Calculated properties

Formula	Case	Theory	Remark	Core-level Zr 3d5/2 binding energy (from the vacuum level, calibrated to one measured line) [eV]
hydroxylated m-ZrO2(-111) with 2.3 terminal OH, 2.3 bridging OH and 2.3 H2O per nm²	surface Zr atom (bonded to 6 O; 2.1 Å below the surface's top heavy atom; one of 3 alike)	r2SCAN ΔSCF on r2SCAN+rVV10 geometries	its lab check passed, but had no case like this; its calibration, in a metal, may not carry over; less sure for a transition metal in a compound	186.43